DFT results

We ran r²SCAN on silver arsenide (I4/mmm) and found that its bare Drude plasma energy is 4.76 eV, its energy of the lowest plasmon mode is 10.67 eV, its plasmonic FOM (−Re ε/Im ε) at 633 nm is 0.14, its solar-weighted absorptance of an optically thick sample is 39 %, its fraction of daylight transmitted by a 10-nm-thick film is 25 % and its hyperbolic window width is 0.00 eV.
We ran r²SCAN on La5 Pd6 (Cmmm) and found that its bare Drude plasma energy is 3.34 eV, its minimum Drude plasma frequency over polarization directions is 2.89 eV, its energy of the lowest plasmon mode is 10.47 eV, its solar-weighted absorptance of an optically thick sample is 47 %, its fraction of daylight transmitted by a 10-nm-thick film is 29 % and its hyperbolic window width is 0.00 eV.
When Cu1 Pd1 Sn2 (P21/m) is calculated with r²SCAN, the bare Drude plasma energy is 6.31 eV, the minimum Drude plasma frequency over polarization directions is 5.28 eV, the energy of the lowest plasmon mode is 14.06 eV, the plasmonic FOM (−Re ε/Im ε) at 633 nm is 0.79, the solar-weighted absorptance of an optically thick sample is 26 % and the fraction of daylight transmitted by a 10-nm-thick film is 21 %.
When Ba1 La2 Zn6 (P6/mmm) is calculated with r²SCAN, the bare Drude plasma energy is 3.61 eV, the minimum Drude plasma frequency over polarization directions is 3.44 eV, the energy of the lowest plasmon mode is 11.00 eV, the plasmonic FOM (−Re ε/Im ε) at 633 nm is 0.52, the solar-weighted absorptance of an optically thick sample is 36 % and the fraction of daylight transmitted by a 10-nm-thick film is 35 %.